Within TASK on r2SCAN geometries, c-Ge (Fd-3m) at a substitutional B doping level of 2.0×10²⁰ cm⁻³ (atomic fraction 0.463%) (neutral dopants in a periodic supercell, undoped r2SCAN lattice parameters, without SOC, CBM taken at L) (remark: not checked against measurements) is found to have a rigid-band E_V − E_F of the undoped host at the same hole density of 0.170 eV and a g(E_F) of the undoped host in the rigid-band model at equal hole concentration of 1.9e+21 per eV per cm³. Mo(CO)6 adsorbed on a full inhibitor layer of bis(dimethylamino)dimethylsilane (bound by SiMe2(NMe2)2 → SiC4H12N* + C2H6N*; 1.3 per nm²) on bare W(110) surface (simulation cell cross-section 1.48 nm²) was studied in transition-state theory on r2SCAN+rVV10 (remark: not checked against measurements; it binds more strongly between the inhibitors; with estimated vibrations), where its lg(k_des/s⁻¹), molecular desorption, T = 150 °C equals 12.3. Within DFT (r2SCAN), the (Cᵢ + Sb_Si) complex in Si (charge +1, Cs symmetry, local vibrational mode: the 3rd highest of 3, mostly of atoms other than the defect's C) (remark: less sure, as it changed much in a smaller cell) is found to have a fraction of the mode's kinetic energy on a Si atom 1.77 Å from the defect's C atom of 0.28, a fraction of the mode's kinetic energy on a Si atom 1.81 Å from the defect's C atom of 0.24 and a fraction of the mode's kinetic energy on a Si atom 1.73 Å from the defect's C atom of 0.11. Within ωB97M-V/C-PCM//B3LYP-D4, the aqueous cleavage of the Ga-Sb bond of Ga(OH)2(H2O)-SbH2 (a cluster model of GaSb) by H3PO4 (3 further explicit waters, etchant at 1 mol/L, a path on which the metal first binds the new group) (remark: this method missed its lab check; the change with temperature is unreliable; the metal has fewer neighbors than in many solids, so may react far more easily than its film; the metal may hold too few waters; ωB97M-V's barriers on metals are below measured ones) is found to have a log10(k_Eyring/s⁻¹) per bond at 80 °C with 1 mol/L etchant of -2.0 and a log10(k_Eyring/s⁻¹) per bond at 160 °C with 1 mol/L etchant of 0.7. Within r2SCAN on PBEsol geometries, random vacancies on the Si sublattice of Pd₂Si in P-62m (c = 5.8/100 per lattice site, or 17% relative to Si sites only) (remark: many defects may have changed form on relaxing; a cell changed shape, which a film might not allow) is found to have an approx. Si share of PDOS(E_F) of 11 % and an approx. Pd share of PDOS(E_F) of 89 %. Cd substituting for Mo at the unstable stacking fault for 1/2[1-11] slip on (110) in Mo in Im-3m was studied in RPBE on r2SCAN geometries (remark: not checked against measurements), where its E_seg at the site nearest the fault plane, negative for binding equals -0.692 eV. Within optB88-vdW//rev-vdW-DF2, formation of cyclo[CH(Si)CHCHCHCH]* and Cl* from cyclo[CH(SiCl)CHCHCHCH]* on the CoSi₂(110) facet with Co/Si termination (remark: not checked against measurements) is found to have a reaction energy at infinite separation of the adsorbed species of 0.21 eV. Within one-shot HSE06 on r2SCAN+rVV10 orbitals and geometries, a free-standing (111) slab of monoclinic (P21/c) ZrO₂ with 5 cation layers (clean slab) (remark: not checked against measurements; the k-mesh can miss a band edge) is found to have an average bulk-based EA of the two surfaces of 2.62 eV. Within r2SCAN with semicore states, an O atom (bonded to 2 In and 1 Zn at 1.90 to 2.06 Å) in amorphous In-Ga-Zn-O (In:Ga:Zn = 3:1:2) (quenched structure 1, no defects) (remark: such values missed their lab check; a learned potential made the glass) is found to have a ¹⁷O quadrupole coupling constant (C_Q) of 5.35 MHz. aqueous C10H13N2O8³⁻ (singlet, protonated at amine N; ligand, in any protonation state: ethylenediaminetetraacetate) was studied in B3LYP-D4/C-PCM with no outer waters, where its internuclear distance between the most positively charged H and the N bonded to it equals 1.038 Å and its ZPE equals 646.9 kJ/mol. Within r2SCAN+rVV10, the reaction P-O + H2O → P-OH + H-O of one molecule with one P-O bond in phosphosilicate glass (P/Si molar ratio 0.125, simulated as Si₃₂P₄O₇₄) (at the transition state for a representative 1.57 Å P–O bond, attacked P coordinated by 4 O, leaving O by 1 P and 1 Si at 132° to the bond) (remark: the glass is a bond-switching model; the highest of 2 saddles; the H passes by way of another atom; a higher saddle may lie on the way) is found to have a Bader charge on P at the site of attack of 3.72 e, a Bader charge of the leaving oxygen of -1.59 e, a Bader charge of the oxygen from the molecule of -1.28 e and a Bader charge on the transferred H atom of 0.63 e. the reaction Ru(PhEt)* → Ru(cyclo[C(CHCH3)CHCHCHCHCH])* + H* on Ru(0001) (PhEt: ethylbenzene) was studied in RPBE//rev-vdW-DF2, where its transition-state energy relative to the adsorbed reactant equals 1.13 eV. The reaction O-SiH(NMe2)2* + H → O-SiH(NMe2)(NMeCH2)* + H2 (hydrogen abstraction by a radical; following O-H* + SiH(NMe2)3 → O-SiH(NMe2)2* + HNMe2; the grafted Si is bonded to one O of the surface) on α-cristobalite SiO2(101) with 4.9 single silanols per nm² (1.63 nm² cell) was studied in transition-state theory on ωB97M-V//r2SCAN+rVV10 with a CCSD(T) cluster correction (remark: not checked against measurements), where its log₁₀ of the rate of crossing the barrier from the gas, per free site, in s⁻¹, at p = 1 Torr and T = 100 °C equals 1.5, its log₁₀ of the rate of crossing the barrier from the gas, per free site, in s⁻¹, at p = 1 Torr and T = 200 °C equals 2.3, its log₁₀ of the rate of crossing the barrier from the gas, per free site, in s⁻¹, at p = 1 Torr and T = 300 °C equals 2.8 and its log₁₀ of the rate of crossing the barrier from the gas, per free site, in s⁻¹, at p = 1 Torr and T = 400 °C equals 3.2. S on O's site in monoclinic HfO2 in P21/c (on the O site with 3 Hf neighbours at a mean 2.08 Å, net spin 1 μB at charge +1 and 0 μB at charge 0) was studied in hybrid DFT (HSE06) (remark: it has rearranged away from the named sites; one charge is never the lowest (negative U); such values missed their lab check), where its Franck–Condon relaxation energy in charge state +1 after a vertical transition from charge state 0 equals 1.05 eV, its Huang–Rhys factor for lattice relaxation after the charge-state change 0 → +1, evaluated in charge state +1 equals 29, its effective phonon frequency ħΩ for charge state +1 in the +1/0 configuration coordinate diagram equals 29 meV, its Franck–Condon relaxation energy in charge state 0 after a vertical transition from charge state +1 equals 1.44 eV, its Huang–Rhys factor for lattice relaxation after the charge-state change +1 → 0, evaluated in charge state 0 equals 38 and its effective phonon frequency ħΩ for charge state 0 in the +1/0 configuration coordinate diagram equals 34 meV. the surface step Ni(CH₂CHCH₂)* + H* → Ni* + CH₃CHCH₂* on the Ni/Si-terminated NiSi(111) surface was studied in harmonic transition-state theory on RPBE//rev-vdW-DF2 (remark: the saddle is only one stage's, and another may be higher; DFT didn't follow the whole path), where its log10 of the forward rate constant in site⁻¹ s⁻¹ at 200 °C and unit coverages equals 1.5, its log10 of the forward rate constant in site⁻¹ s⁻¹ at 300 °C and unit coverages equals 3.7, its log10 of the forward rate constant in site⁻¹ s⁻¹ at 400 °C and unit coverages equals 5.2 and its log10 k_b (s⁻¹ per site, unit coverages) at 300 °C equals 4.2. Within transition-state theory on RPBE//r2SCAN+rVV10, the reaction PH3(g) → PH2* + H* (dissociative adsorption; PH2 goes to the Si atom and H to the As atom) at the two atoms of one dimer (bare Si and bare As) on clean Si(001)-2×1 (2.36 nm² cell) (remark: r2SCAN+rVV10 missed its lab check on barriers; a higher saddle may lie on the way) is found to have a log₁₀ of the rate of crossing the barrier from the gas, per free site, in s⁻¹, at p = 1 Torr and T = 400 °C of -1.6, a log₁₀ of the rate of crossing the barrier from the gas, per free site, in s⁻¹, at p = 1 Torr and T = 600 °C of -0.6, a log₁₀ of the rate of crossing the barrier from the gas, per free site, in s⁻¹, at p = 1 Torr and T = 800 °C of 0.0 and a log₁₀ of the rate of crossing the barrier from the gas, per free site, in s⁻¹, at p = 1 Torr and T = 1000 °C of 0.5. Within ωB97M-V//ωB97X-D3(BJ), gaseous IrHCl⁻ (anion of: chlorohydridoiridium) is found to have a ground-state multiplicity of 3. self-trapped holes (a peroxide at charge +2) in amorphous In-Ga-Zn oxide (In:Ga:Zn = 3:2:1) (Fermi level at the conduction band minimum, against the perfect film) was studied in hybrid DFT (HSE06) (remark: a learned potential made the glass; not checked against measurements, and a related check on crystals missed), where its standard deviation over sites at the top of the valence band of the formation energy (charge +2) equals 0.34 eV. A Zn atom (bonded to 4 O; 3.23 Å from the defect) at an O vacancy holding one H (charge +1; as H on metal; the missing O was bonded to 2 In and 2 Ga; nearest metals Ga at 1.8 Å, Ga at 2.1 Å, In at 2.5 Å, In at 2.5 Å and Zn at 3.2 Å) in amorphous In-Ga-Zn-O (In:Ga:Zn = 4:2:3) was studied in LAK on r2SCAN geometries (remark: such values missed their lab check; a learned potential made the glass; the sign means little, as η is near 1), where its C_Q (e²qQ/h) of ⁶⁷Zn equals -32.1 MHz. the reaction Al(CH3CH(CH2)CH3)3* → Al(CH3CH(CH2)CH3)2* + CH3CH(CH2)CH3* on Al-terminated Al3Ti(110) was studied in RPBE//rev-vdW-DF2 (remark: the reactant is unbound in this method, so this means little), where its transition-state energy relative to the adsorbed reactant equals 0.08 eV. H loss from Ta(CH₃)(NH₃)Cl₂* to give Ta(CH₃)(NH₂)Cl₂* and H* on the N-terminated (10-11) facet of epsilon-TaN was studied in r2SCAN+rVV10//rev-vdW-DF2 (remark: the same calculation in rev-vdW-DF2 missed its lab check), where its transition-state energy relative to the adsorbed reactant equals 0.76 eV. Within ωB97M-V//ωB97X-D3(BJ), the gas-phase dissociative ionization e⁻ + Mo(vinyl)F5 → Mo(vinyl)F4 + F⁺ + 2 e⁻ (remark: not checked against measurements) is found to have a thermochemical threshold E_th(0 K) of 20.42 eV. Within rev-vdW-DF2, the reaction IrO(cod)* → IrO* + cod* on Ir(211) (cod: 1,5-cyclooctadiene) is found to have an Ir-C separation at the saddle point for the dissociating bond of 2.61 Å, an abs(ν_imag) at the TS, rigid slab of 41 cm⁻¹, a Bader charge on the adsorbate in the transition state (net) of -0.42 e and a zero-point vibrational energy correction to the forward reaction barrier of -0.01 eV. gaseous PtOBr2⁻ (doublet, anion of: dibromooxoplatinum) was studied in ωB97X-D3(BJ), where its net Hirshfeld charge on the Pt atom equals 0.19 e, its net Hirshfeld charge on the O atom equals -0.35 e, its net charge on each Br atom from Hirshfeld population analysis equals -0.42 e, its Hirshfeld atomic spin population of platinum equals 0.26, its Hirshfeld atomic spin population of oxygen equals 0.68 and its Hirshfeld atomic spin population of each Br equals 0.03. wurtzite AlN with La on 16.7% of the cation sites ((0001) film at +3% biaxial strain, one quasi-random Al40La8N48 cell, single domain) was studied in DFT-PBEsol (remark: not checked against measurements), where its e33 piezoelectric coefficient equals 1.89 C/m², its e31 piezoelectric coefficient equals -0.50 C/m², its e15 piezoelectric coefficient equals -0.38 C/m² and its effective piezoelectric stress coefficient e31,f of a clamped film equals -1.28 C/m². dissociative ionization of gaseous CF₃CN by electron impact to give CF₃ + CN⁺ + 2 e⁻ (parent molecule: trifluoroacetonitrile) was studied in CCSD(T)//ωB97X-D3(BJ), where its thermochemical threshold E_th(0 K) equals 18.81 eV. an added Hg atom in a-Pd₇₈Cu₆Si₁₆ (initially placed in the largest voids and relaxed, averaged over sites) was studied in RPBE on r2SCAN geometries (remark: not checked against measurements; a learned potential made the glass), where its heat of solution relative to bulk Hg equals 0.76 eV and its solution energy at the saddle point of the lowest-barrier hop, relative to bulk Hg equals 1.42 eV. Within HSE06 + transition-state theory with a kT/h prefactor, a Ga dangling bond back-bonded to three N atoms near the interface of Si₃N₄ on the polar faces of Al₀.₂₅Ga₀.₇₅N (0.6 Å into the Al0.25Ga0.75N from interface 1, the metal face, (0001), of Al0.25Ga0.75N against Si3N4, total charge 0, reaction: Ga• + H2O → Ga-OH + H) (remark: one path at one site in one model; the bonds that change differ from those named; a higher saddle may be missing; the products have a lower arrangement; not checked against measurements) is found to have a log10 of the backward rate constant in s⁻¹, including ZPE correction, at 125 °C of 3.5 and a log10 of the backward rate constant in s⁻¹, including ZPE correction, at 400 °C of 7.5. Within DD-RSH-CAM, the Cl_S defect in 2H-MoS₂ (remark: a charge may not be stable; this method missed its lab check) is found to have an acceptor level (1−/0) above E_v of 1.40 eV and an acceptor level (1−/0) below E_c of 0.06 eV. Within LC-ωPBE-D3(BJ)/SMD//B3LYP-D4, Si–O bond cleavage in SiF₃-OSi(OH)₃ (a cluster model of SiO₂) by H₃PO₄ together with H₃O⁺ in aqueous solution (associative mechanism, 3 additional explicit waters, preformed etchant complex at 1 mol/L) (remark: this method missed its lab check) is found to have a largest free energy barrier at 25 °C measured from the reactants or any preceding minimum of 49.2 kJ/mol and a lg(k/s⁻¹) per bond from Eyring theory at 25 °C and c(preassociated etchant) = 1 mol/L of 4.2. Within ωB97X-D3(BJ), the formation of CuH(NH₂)I from CuI and NH₃ by gas-phase oxidative addition (remark: a species has a lower, rearranged form; a species is a high-lying triplet, not what would really form) is found to have a net atomic charge of Cu in the product from Hirshfeld population analysis of 0.42 e. Within DD-r2SCAN, the Hᵢ defect in zincblende BN (most favourable atomic arrangement for each defect charge) (remark: not checked against measurements) is found to have an algebraically smallest eigenvalue of P_ij, the elastic dipole tensor, in the +1 charge state with E_F at the valence-band edge (positive if the crystal expands) of 3.4 eV, a middle of the three eigenvalues of the elastic dipole P, charge state q = +1, Fermi level pinned at the VBM, P > 0 for expansion of 5.6 eV and a largest eigenvalue of the defect force-dipole tensor at charge +1, with the Fermi level at the valence band edge (positive when the defect expands the lattice) of 21.8 eV.